First-principles data

When a-InGaZnO (In:Ga:Zn = 4:1:1) with one O atom replaced by N (charge -1, as a nitride ion, with N bonded to In at 2.07 Å, In at 2.09 Å, In at 2.11 Å) is calculated with DFT-r2SCAN (remark: a learned potential made the glass; in a larger cell the conduction band may take its electrons), the harmonic wavenumber of the highest localised defect vibration (host immobilised) is 696 cm-1 and the AIM charge q(N) of that atom is -1.51 e.
When hydrogen interstitial near the heterointerface of an amorphous SiO₂ film on amorphous InGaZnO₄ (z = 0.9 Å into a-InGaZnO₄ (z = 0 at interface 1), nearest bonded atoms 1 O at q = +1 and 2 Ga at q = -1) is calculated with DFT-r2SCAN (remark: one site in one model; one charge is only metastable; the same calculation in HSE06 missed its lab check), the (+1/0) charge transition level above the VBM of amorphous InGaZnO₄ is 4.64 eV and the (+1/-1) charge transition level above the VBM of amorphous InGaZnO₄ is 2.74 eV.